{"formula": "Bi3ZrN", "sg": "P2/m, #10", "case": "wavelength: 633, thickness: 10", "xc": "r2SCAN, for the best-conducting or the mean polarisation", "remark": "above a zero of ε1 at 6.68 eV that is too damped to count", "lowest plasmon energy for the electric field along the most conductive direction or averaged over directions [eV]": 14.34}
{"formula": "Ag3BaSe3", "sg": "Cmcm, #63", "xc": "r2SCAN, for the best-conducting or the mean polarisation", "lowest plasmon energy for the electric field along the most conductive direction or averaged over directions [eV]": 1.50}
{"formula": "Sn4CuPr2", "sg": "Pnma, #62", "case": "wavelength: 633, thickness: 10", "xc": "PBEsol, for the best-conducting or the mean polarisation", "lowest plasmon energy for the electric field along the most conductive direction or averaged over directions [eV]": 13.19}
{"formula": "L12 GaFe3", "sg": "Pm-3m, #221", "xc": "r2SCAN, for the best-conducting or the mean polarisation", "remark": "above a zero of ε1 at 0.45 eV that is too damped to count", "lowest plasmon energy for the electric field along the most conductive direction or averaged over directions [eV]": 18.13}
{"formula": "Zr15MgLi4N20", "sg": "I4/m, #87", "xc": "r2SCAN, for the best-conducting or the mean polarisation", "lowest plasmon energy for the electric field along the most conductive direction or averaged over directions [eV]": 1.92}
{"formula": "ZrLaN2", "sg": "R-3m, #166", "xc": "r2SCAN, for the best-conducting or the mean polarisation", "lowest plasmon energy for the electric field along the most conductive direction or averaged over directions [eV]": 2.05}
{"formula": "Li2Cu5S5", "sg": "R-3m", "xc": "r2SCAN, for the best-conducting or the mean polarisation", "lowest plasmon energy for the electric field along the most conductive direction or averaged over directions [eV]": 1.72}
{"formula": "Hf4CN3", "sg": "R-3m, #166", "xc": "r2SCAN, for the best-conducting or the mean polarisation", "remark": "above a zero of ε1 at 2.47 eV that is too damped to count", "lowest plasmon energy for the electric field along the most conductive direction or averaged over directions [eV]": 18.01}
{"formula": "HfSc3N4", "sg": "Pm-3m, #221", "case": "wavelength: 633, thickness: 10", "xc": "r2SCAN, for the best-conducting or the mean polarisation", "lowest plasmon energy for the electric field along the most conductive direction or averaged over directions [eV]": 1.87}
{"formula": "InIrSr4", "sg": "C2/c, #15", "xc": "r2SCAN, for the best-conducting or the mean polarisation", "lowest plasmon energy for the electric field along the most conductive direction or averaged over directions [eV]": 8.41}
{"formula": "Pt2Te13", "sg": "P21/m", "case": "wavelength: 633, thickness: 10", "xc": "r2SCAN, for the best-conducting or the mean polarisation", "lowest plasmon energy for the electric field along the most conductive direction or averaged over directions [eV]": 17.16}
{"formula": "Ti7Si4N13", "sg": "R-3m", "xc": "r2SCAN, for the best-conducting or the mean polarisation", "lowest plasmon energy for the electric field along the most conductive direction or averaged over directions [eV]": 1.93}
{"formula": "Al20Si4P15", "sg": "Pmma, #51", "xc": "r2SCAN, for the best-conducting or the mean polarisation", "remark": "above a zero of ε1 at 1.02 eV that is too damped to count", "lowest plasmon energy for the electric field along the most conductive direction or averaged over directions [eV]": 17.11}
{"formula": "Sc2Ti5Ge2N10", "sg": "P-3m1", "xc": "r2SCAN+rVV10, for the best-conducting or the mean polarisation", "lowest plasmon energy for the electric field along the most conductive direction or averaged over directions [eV]": 1.82}
{"formula": "V2GaNa3O4", "sg": "R-3m, #166", "xc": "r2SCAN, for the best-conducting or the mean polarisation", "lowest plasmon energy for the electric field along the most conductive direction or averaged over directions [eV]": 3.07}
{"formula": "Al4Ni2Li", "sg": "R-3m, #166", "case": "wavelength: 800, thickness: 10", "xc": "PBEsol, for the best-conducting or the mean polarisation", "lowest plasmon energy for the electric field along the most conductive direction or averaged over directions [eV]": 1.92}